Simulation summary

LiVO3 in R3c
functional: r2SCAN meta-GGA
bulk modulus: 107 GPa

orthorhombic Sc4MgIn3 in Pmma, (001) surface plane
functional: r2SCAN meta-GGA
surface energy: 1.15 J/m²

triclinic V2Si4O11 in P-1
functional: r2SCAN+U
remark: without scattering by spins
lattice thermal conductivity along a at 300 K by the Boltzmann equation in r2SCAN+U: 3.50 W/(m K)
lattice thermal conductivity along b at 300 K by the Boltzmann equation in r2SCAN+U: 2.71 W/(m K)
lattice thermal conductivity along c at 300 K by the Boltzmann equation in r2SCAN+U: 3.20 W/(m K)
lattice thermal conductivity in its best direction at 300 K by the Boltzmann equation in r2SCAN+U: 3.59 W/(m K)
mean lattice thermal conductivity with one isotope of each element at 300 K by the Boltzmann equation in r2SCAN+U: 3.02 W/(m K)

tetragonal Ti2NbZn in I4/mmm
functional: r2SCAN+rVV10
density: 6.49 g/cm³
energy above competing phases: 55 meV/atom
cohesive energy: 4.65 eV/atom
states at Fermi level: 1.00 per eV per atom

DyLu2Co9 in R-3m
functional: GGA-PBEsol
shear modulus: 51 GPa
Young's modulus: 139 GPa

Hf2PbC MAX phase, spin-orbit: if heavy
functional: Eliashberg theory (on r2SCAN's linear response, with PBEsol's spin-orbit correction)
superconducting temperature by isotropic Eliashberg theory in r2SCAN, with any correction for spin-orbit coupling: 0.4 K
superconducting temperature by anisotropic Eliashberg theory in r2SCAN, with any correction for spin-orbit coupling: 0.5 K
electron-phonon coupling λ: 0.41
logarithmic mean energy of the phonons that couple: 15.2 meV
Sommerfeld coefficient γ in r2SCAN, with any correction for spin-orbit coupling: 4.93 mJ/(mol K²)
London penetration depth without defects in r2SCAN, with any correction for spin-orbit coupling: 47 nm

orthorhombic CrZn5 in Cmmm
functional: GGA-PBEsol
mean linear thermal expansion at 300 K in the full quasi-harmonic approximation by PBEsol: 23.1 10⁻⁶/K
share of the positive part of the expansion at 300 K that modes with a negative Grüneisen parameter cancel, by PBEsol: 0.00 %

Ba3Sr3Sb2N2 in P63/mmc
functional: r2SCAN meta-GGA
density: 5.15 g/cm³
energy above competing phases: 13 meV/atom
cohesive energy: 3.71 eV/atom

monoclinic BiScO3 in C2/c
functional: r2SCAN meta-GGA
electronic permittivity by r2SCAN: 5.27

stannite Cu2CdSiTe4 in I-42m
functional: AMSET without the carriers' screening of phonons (r2SCAN's bands fitted to HSE06's, with spin-orbit coupling)
share of polar phonons in the pure crystal's scattering of electrons at 300 K: 87 %
ratio of the best axis's peak power factor with electrons at 300 K by AMSET to the worst axis's at that doping: 1.3
peak power factor with electrons at 300 K by AMSET along the best axis: 18.2 μW/(cm K²)
conductivity with 10¹⁹ electrons per cm³ at 300 K by AMSET: 360 S/cm
mobility with 10¹⁹ electrons per cm³ at 300 K by AMSET: 225 cm²/(V s)

cubic VCr in Pm-3m
functional: r2SCAN, with independent particles
film's extinction coefficient k at 248 nm: 3.68
film's refractive index n at 248 nm: 1.20

tetragonal Sc4Co3Ru in P4/mmm
functional: r2SCAN+DMFT at 600 K with a fixed double counting
daylight transmittance of a metal's 10 nm film by DMFT: 32 %
paramagnet's gap in DMFT's optics: 0.0 eV
weight of the conductivity under 0.5 eV by DMFT, as a share of the bands': 92 %
absorption coefficient at 5000 nm by DMFT: 37.1 per μm
reflectance at 5000 nm by DMFT: 90 %
solar absorptance of a flat surface by DMFT: 43.1 %

orthorhombic CdZn2S3 in Imm2, (100) surface plane
functional: r2SCAN meta-GGA
ionization potential: 6.27 eV

orthorhombic VW2B4 in Immm, (112) surface plane
functional: r2SCAN meta-GGA
work function: 4.73 eV

U2RhC2 in I4/mmm
functional: r2SCAN meta-GGA
shear modulus: 55 GPa
Young's modulus: 149 GPa

scheelite-type ThGeO4
functional: DD-RSH-CAM with spin-orbit coupling
calculated excess of the least direct gap over the band gap by DD-RSH-CAM: 0.00 eV

tetragonal Ta5GeSi2 in I4/mcm
functional: r2SCAN meta-GGA
energy of formation: -0.61 eV per atom

Ba2UN3 in C2/c
functional: r2SCAN meta-GGA
density: 8.15 g/cm³
energy above competing phases: 36 meV/atom
cohesive energy: 5.16 eV/atom
states at Fermi level: 0.28 per eV per atom

tetragonal CaLa2S4 in I-42d, (211) surface plane
functional: r2SCAN+rVV10
surface energy: 0.91 J/m²

triclinic BiAs2S4 in P1
functional: AMSET without the carriers' screening of phonons (r2SCAN's bands fitted to HSE06's, with spin-orbit coupling)
share of polar phonons in the pure crystal's scattering of electrons at 600 K: 82 %
ratio of the best axis's peak power factor with electrons at 600 K by AMSET to the worst axis's at that doping: 5.3
peak power factor with electrons at 600 K by AMSET along the best axis: 4.6 μW/(cm K²)
conductivity with 10¹⁹ electrons per cm³ at 600 K by AMSET: 5 S/cm
mobility with 10¹⁹ electrons per cm³ at 600 K by AMSET: 3 cm²/(V s)

tetragonal Ag2InGaSe4 in I-4
functional: HSE06 hybrid DFT
volume: 26.6 Å³ per atom

orthorhombic Y3In5 in Cmcm
functional: anisotropic Eliashberg theory in r2SCAN
superconducting temperature by anisotropic Eliashberg theory in r2SCAN, with any correction for spin-orbit coupling: 0.1 K

Ba4NdIr3O12 in C2/m
functional: r2SCAN meta-GGA
energy of formation: -2.19 eV per atom

Bi8Te3 in R-3m
functional: HSE06 hybrid DFT
energy of formation: -0.11 eV per atom